Calculated properties

At the ωB97M-V//PBE0-D3(BJ) level, the gas-phase reaction AlH2(CH3CH(CH3)O) → AlH3 + CH3C(CH3)O (remark: this method missed its lab check on main-group barriers; the saddle lies below the separated products) shows a one-step enthalpy of activation, 298 K of 126.3 kJ/mol.

At the ωB97M-V//PBE0-D3(BJ) level, the gas-phase reaction BMe3 + NH3 → BMe2(NH2) + CH4 (remark: not checked against measurements; the barrier from the reactants' complex may be much higher) shows a single-step enthalpy of the transition state relative to separated reactants at 298 K of 95.1 kJ/mol, a single-step Gibbs energy of the transition state relative to separated reactants at 298 K and 1 bar of 145 kJ/mol, a single-step Gibbs energy of the transition state relative to separated reactants at 500 K and 1 bar of 177 kJ/mol and a single-step Gibbs energy of the transition state relative to separated reactants at 700 K and 1 bar of 208 kJ/mol.

According to PBE0-D3(BJ)//ωB97X-D3(BJ), the gas-phase reaction MoOCl4 + SiF(OH)(OSiH3)2 → MoO(OSiF(OSiH3)2)Cl3 + HCl (second reactant: a molecular model of a silanol beside a fluoride; surface modeled: silica) (remark: not checked against measurements) has an activation enthalpy at 298 K relative to the separated reactants on the singlet surface of 5.2 kJ/mol.

According to CCSD(T)//ωB97M-V, the gas-phase reaction WO2(OtBu)2 → WO2(OH)(OtBu) + Me2C=CH2 (remark: not checked against measurements) has a Δ‡H at 298 K (one step) of 189.1 kJ/mol.